Computed values

According to HSE06, the (010) surface of Mg2MnGaN4 [Pmn21] (11.4 Å film) has an ionization energy of 4.47 eV.